Computed values

crystal & symmetry & system & functional & remark & result \\
\hline
reaction TiCp(NH)Cl* → TiCp(NH)* + Cl* on N/Ti-terminated TiN(100) & - & - & RPBE//rev-vdW-DF2 & this method puts whole depositions too far uphill & reaction energy (each species adsorbed separately) 0.57 eV \\
the reaction NbF4* → NbF3* + F* on Si-terminated NbSi2(10-12) & - & - & rev-vdW-DF2 & this method puts whole depositions too far uphill; the surface itself rearranges & reaction energy (each species adsorbed separately) -0.24 eV \\
H-covered 4H-SiC(0001) with one adatom bound to each topmost Si & - & etch step (*C)3SiH + HF(g) + HF(g) → (*C)3SiF + HF(g) + H2(g) (HF replacing H, with a second HF as the proton's relay), 0.98 nm² cell & HSE06-D3(BJ)//r2SCAN+rVV10 & on the hexagonally stacked one of this polytype's two terraces & lowest unoccupied level of the slab (after the step, with any gaseous product gone, relative to vacuum) -3.29 eV \\
Al3 Sc1 & Pm-3m & vacancy-mediated palladium diffusion, on Al's site, paired with a vacancy of Al & DFT-r2SCAN & not checked against measurements; activation energies built on it missed their lab check & migration barrier (in all three dimensions) 1.30 eV; top of the highest hop in which the guest moves (above the lowest guest-vacancy pair) 1.30 eV \\
Os2 Sc1 & P6$_{3}$/mmc & (0001) top surface, current along [11-20], single crystal with fully diffuse surfaces & r2SCAN + a Boltzmann size-effect model & not checked against measurements; its bulk resistivity comes from a calculation that missed its lab check; the mean free path is too short for Boltzmann transport to be reliable & square-wire resistivity at 295 K (5 nm wide) 136 μΩ cm; square-wire resistivity at 295 K (10 nm wide) 120 μΩ cm; square-wire resistivity at 295 K (20 nm wide) 112 μΩ cm \\
H/Si$_{0.5}$Ge$_{0.5}$(100)-(2×1) (two H per dimer, one on each atom) & - & reaction AsH3 → AsH2* + H* (opening one of the surface's Si-Ge bonds), 1.22 nm² cell, gas at 10 Pa & transition-state theory on optB88-vdW//r2SCAN+rVV10 & r2SCAN+rVV10 missed its lab check on sticking probabilities; one random arrangement of the alloy & log10 of the net rate per site in s⁻¹, ignoring competing reactions (150 °C) -16.8; log10 of the net rate per site in s⁻¹, ignoring competing reactions (250 °C) -13.4; log10 of the net rate per site in s⁻¹, ignoring competing reactions (350 °C) -11.0; log10 of the net rate per site in s⁻¹, ignoring competing reactions (450 °C) -9.3 \\
ZrO$_{2}$(-111) (monoclinic, clean surface) & - & C atom (in C5HF6O2; bonded to 3 F and C; one of 2 alike) of reacted hexafluoroacetylacetone (enol) (split into C5HF6O2 (on Zr) and H (on O)), coverage 0.75 per nm² & HSE06 ΔSCF on r2SCAN+rVV10 geometries & not checked against measurements; other products may be lower & core-level C 1s binding-energy shift (relative to C bonded to 3 F and C in gaseous Hhfac, 1.34, 1.34, 1.34 and 1.52 Å from its heavy neighbours) -1.32 eV \\
α-Al2O3 & R-3c & Rh on Al's site, net spin 1 μB at charge +1 and 0 μB at charge 0 & DD-r2SCAN & such values missed their lab check & emission width at 0 K (electron capture at charge +1) 0.73 eV; emission width at 0 K (hole capture at charge 0) 0.71 eV \\
uncovered (110) surface of TiO$_{2}$ in the rutile structure & - & reaction Ti* + 4 HCOOH(g) → Ti vacancy holding 4 H + Ti(HCOO)4(g) at a top Ti atom (originally bonded to 5 O), 1.15 nm² cell & r2SCAN+rVV10 & this method missed its lab check on which materials etch; sensitive to the slab's thickness & overall reaction energy per atom removed -1.14 eV \\
atomic H adsorbed on Al/Ni-terminated NiAl(110) precovered with 4.3 CN per nm² & - & 0.94 nm² cell & r2SCAN+rVV10//rev-vdW-DF2 & the same calculation in rev-vdW-DF2 missed its lab check on clean surfaces; the search may have missed a lower arrangement of the layer & formation energy (against H2(g)) -0.38 eV; change in adsorption energy from the clean surface (positive if weaker) 0.07 eV \\
In1 P1 & F-43m & Sn_P at the ISF on the (111) plane, charge -1, relative to its site in the bulk on the polar fault's lower-energy side & r2SCAN (VASP) & not checked against measurements; uncertain by about 0.005 eV from the potential step across the fault & site energy (0.4 Å from the fault's middle towards the anion face, in hexagonal stacking) 0.017 eV; site energy (3.0 Å from the fault's middle towards the cation face, in hexagonal stacking) 0.027 eV; site energy (3.9 Å from the fault's middle towards the anion face, in cubic stacking) 0.006 eV; site energy (10.7 Å from the fault's middle towards the anion face, in cubic stacking) 0.000 eV \\
TiB2 & P6/mmm & dissolved Si, rich limits set by the pure elements or spontaneous vacancies, ignoring other compounds & RPBE on r2SCAN geometries & not checked against measurements; may not be converged with the cell's size; this route is in doubt & equilibrium activation energy of diffusion as an interstitial, from its most stable site (Ti-rich) 9.67 eV; equilibrium activation energy of diffusion as an interstitial, from its most stable site (B-rich) 8.36 eV \\